PBEsol ΔSCF on r2SCAN+rVV10 geometries run on clean RuAl(110) surface, surface Ru atom (bonded to 6 Al and 4 Ru, and to 2 C of the adsorbate; 0.2 Å above the adsorbate-free surface's top heavy atom; one of 2 alike) beside reacted Cr(CO)6 (split into C5CrO5 (on Al and Ru) and CO (on Al and Ru)), coverage 1.00 per nm² (remark: its lab check passed, but had no case like this; its calibration, in a metal, may not carry over; other products may be lower) finished: core-level Ru 3d5/2 binding energy (from the Fermi level, calibrated to one measured line) = 279.16 eV
RPBE ΔSCF on r2SCAN+rVV10 geometries run on clean Ru(0001), surface Ru atom (bonded to H and 9 Ru; level with the adsorbate-free surface's top heavy atom; one of 3 alike) beside reacted HI (split into I (on Ru) and H (on Ru)), coverage 0.99 per nm² (remark: its lab check passed, but had no case like this; other products may be lower) finished: core-level Ru 3d5/2 binding energy (from the Fermi level, calibrated to one measured line) = 279.71 eV, core-level Ru 3d5/2 binding-energy shift (relative to the substrate's own line) = -0.28 eV